First-principles data

With r2SCAN+rVV10//rev-vdW-DF2, we obtain for SiCl2I* → SiClI* + Cl* on the Si-terminated tetragonal WSi2(112) surface (remark: not checked against measurements) a reaction energy at infinite separation of the adsorbed species of -0.53 eV.
With DFT-HSE06, we obtain for substitutional Mn on the S site in freestanding 2H-WS2 monolayer (remark: a hybrid suits the metal reservoir poorly; a lower bound, as the guest's own compounds aren't counted; not checked against measurements) a neutral defect formation energy under W-rich conditions, with μ_Mn referenced to α-Mn of 1.55 eV and a neutral defect formation energy under S-rich conditions, with μ_Mn referenced to α-Mn of 2.92 eV.
Calculations on heavily doped Si (Fd-3m) with Al substituting for 0.781% of the host atoms (3.9×10²⁰ cm⁻³) (periodic array of neutral dopants, at the undoped r2SCAN lattice, no spin-orbit coupling) with HSE06 on r2SCAN geometries (remark: this method missed its lab check) yield a theoretical energy gap change of the dopant-free host with an equal number of holes in a homogeneous neutralizing background of -0.006 eV, a m*_h,opt of the undoped host at matched carrier density with jellium compensation of 0.348 m0 and an unscreened plasma energy of the undoped host at the same hole concentration with a jellium background of 1.24 eV.
With transition-state theory on rev-vdW-DF2//r2SCAN+rVV10, we obtain for tricarbonyl(trimethylenemethane)ruthenium adsorbed on a full inhibitor layer of HCOOH (bound by HCOOH + OH* → CHO2* + H2O; 1.4 per nm²) on model SiOCH: methylated a-SiO2, 2.8 Si-CH3 nm⁻², 1.4 OH nm⁻² (1.45 nm² cell, gas at 10 Pa) (remark: not checked against measurements; one patch of a glass that a learned potential made; the slab may have a lower form; with estimated vibrations) a log10 θ_eq of the intact molecule at 250 °C, neglecting reactions of -10.4.
Calculations on CHCHCHC adsorbed on Ru(0001) precovered with 11.8 O per nm² (1.02 nm² cell) with rev-vdW-DF2 yield a shortest C–Ru bond length between adsorbate and surface of 1.95 Å, a r_max(C–C), adsorbate-internal bonds of 1.44 Å and a longest C–H bond in the adsorbed species of 1.10 Å.
With DD-RSH-CAM, we obtain for a P substitutional in cubic diamond (carbon) (remark: a further charge may be stable; this method missed its lab check) an upper limit of the stable charge-state range of 1 e and a q_min (lowest stable charge state) of 0.00 e.
With DFT-r2SCAN, we obtain for an O atom (bonded to 1 Ga and 3 Zn; 2.68 Å from the defect) at interstitial H (charge -1; as H on metal; nearest metals Zn at 1.6 Å, Ga at 2.0 Å, Zn at 2.2 Å, Zn at 2.8 Å and Ga at 2.9 Å) in amorphous InGaZnO4 (cooled at 3 K/ps) (remark: such values missed their lab check; a learned potential made the glass; usually not the lowest form at this charge) a ¹⁷O C_Q of 2.00 MHz and a η_Q of 0.70.
Calculations on interstitial hydrogen in amorphous indium zinc oxide (In:Zn = 1:1) (162-atom sample no. 1, Fermi level at the conduction band minimum, against ½H2) with DFT-HSE06 (remark: a learned potential made the glass; not checked against measurements) yield a formation energy E^f[X^q] of the lowest-energy site, q = +1 of -1.23 eV and a formation energy E_f at the most favorable site for charge -1, with the -1 state restricted to the hydride of 0.94 eV.
With r2SCAN+rVV10, we obtain for the etch step Cl2(g) → 2 Cl (each on 1 Ti) (Cl2 breaking its Cl-Cl bond) on bare C54-TiSi2(001) (1.57 nm² cell) (remark: not checked against measurements; the surface is metastable, as it has a lower form) a reaction energy from the separated reactants to the product of -5.99 eV.
With DD-r2SCAN, we obtain for an Os-for-Hf substitution in monoclinic hafnium oxide (in its lowest form at each charge) (remark: the supercell may bias an open shell's anisotropy; not checked against measurements) a strain derivative of the formation energy in charge state 0 under tensile biaxial strain in the (001) plane of 92 meV/% and a slope of defect formation energy vs. axial tensile strain, uniaxial stress in the [100] direction, q = 0 of 3 meV/%.
With HSE06 on r2SCAN geometries, we obtain for an In atom (bonded to 6 O; 3.39 Å from the defect) at interstitial H (charge -1; as H on metal; nearest metals In at 1.8 Å, In at 2.0 Å, In at 2.8 Å, In at 3.0 Å and In at 3.4 Å) in amorphous phase of In-Ga-Zn-O with 3:1:2 cation stoichiometry (remark: such values missed their lab check, which had only other elements; a learned potential made the glass; usually not the lowest form at this charge; includes a lasting rearrangement of the glass) a ¹¹⁵In NMR quadrupolar coupling parameter C_Q of 217 MHz.
With r2SCAN+rVV10, we obtain for polar orthorhombic (Pca21) Hf0.5Zr0.5O2 with Al on 12.5% of the cation sites and W on 6.25% of the cation sites (stress-free, one quasi-random Hf13Zr13Al4W2O64 cell) a mass per unit volume of 7.854 g/cm^3 and an effective polar phonon frequency of 281 cm^-1.